Calculated properties

- Ba6Bi4O (space group P4/mnc): r2SCAN+rVV10 quadrupole coupling size (O) 2.78 MHz, highest NQR line (O) 0.833 MHz
- NbSr₂N₃ (space group C2/c, #15): r²SCAN quadrupole coupling size (Nb) 72.4 MHz, highest NQR line (Nb) 12.1 MHz
- C₁₅H₁₇BrO₃S (space group P-1, #2): r2SCAN+rVV10 nearest neighbours (C–H) 1.08 Å, nearest neighbours (C–O) 1.36 Å, nearest neighbours (C–C) 1.37 Å, nearest neighbours (O–S) 1.45 Å, nearest neighbours (C–Br) 1.91 Å
- AuPt₃Ba₂Si₄ (space group P-4m2, #115): r²SCAN field gradient Vzz (Ba) 2.55 ×10²¹ V/m², field gradient's asymmetry (Ba) 0.31, quadrupole coupling size (Ba) 14.5 MHz, highest NQR line (Ba) 7.38 MHz
- Ga₂RhGe (space group Cmcm, #63): r²SCAN plasma frequency 3.83 eV, rms Fermi velocity 6.78 ×10⁵ m/s, resistivity times mean free path 23.6 ×10⁻¹⁶ Ω m², lowest plasma frequency 2.88 eV, highest plasma frequency 4.95 eV, resistivity times mean free path along best axis 14.6 ×10⁻¹⁶ Ω m²
- Ga₃CuEu (space group I4mm, #107): r²SCAN shear modulus 42.3 GPa, Young's modulus 106 GPa, Poisson ratio 0.26, density 7.53 g/cm³, hydrostatic bulk modulus 73.8 GPa, universal anisotropy index 0.49
- Ga₂IrLa₆ (space group Amm2, #38): r²SCAN computed band gap with spin-orbit coupling 0.00 eV
- Ca₂AgCs₃Cl₉ (space group P-3m1, #164): r2SCAN+rVV10 states at the Fermi level 0.53 per eV per atom
- PtPdHf₄ (space group P4/mmm, #123): r²SCAN elastic constant (C11) 251 GPa, elastic constant (C12) 100 GPa, elastic constant (C13) 126 GPa, elastic constant (C33) 171 GPa, elastic constant (C44) 78.5 GPa, elastic constant (C66) 68.0 GPa
- Li₂FrH₃ (space group Cmcm, #63): r2SCAN shifted to the HSE06 gap refractive index at 589 nm (along a) 1.72, refractive index at 589 nm (along b) 1.71, refractive index at 589 nm (along c) 1.71
- AuNb₄C₂S (space group P-6m2, #187): r²SCAN volume 14.4 Å³/atom
- C6H4CdN2O4S3 (space group P212121): r2SCAN+rVV10 shifted to the HSE06 gap refractive index at 589 nm (along a) 1.90, refractive index at 589 nm (along b) 1.86, refractive index at 589 nm (along c) 2.06
- Pd₂SrF₁₁ (space group I4/mcm, #140): HSE computed band gap 0.17 eV
- Mg2Zn2As3 (space group C2/m): r²SCAN mean electron effective mass 0.22 m_e
- VLa₂BaO₅ (space group Immm, #71): r2SCAN+U shifted to the HSE06 gap refractive index at long wavelengths 2.35, electronic permittivity 5.54, refractive index at 589 nm 2.23, birefringence at long wavelengths 0.227, birefringence at 589 nm 0.362, onset of direct absorption at 1 per μm 1.13 eV
- NbKCsCl₆ (space group P-31c, #163): r2SCAN+rVV10 shifted to the HSE06 gap computed onset above band gap 0.11 eV, onset of direct absorption at 10 per μm 4.70 eV, direct absorption at 589 nm 0.00 per μm, efficiency of an ideal solar cell 0.5 μm thick by direct absorption 6.2 %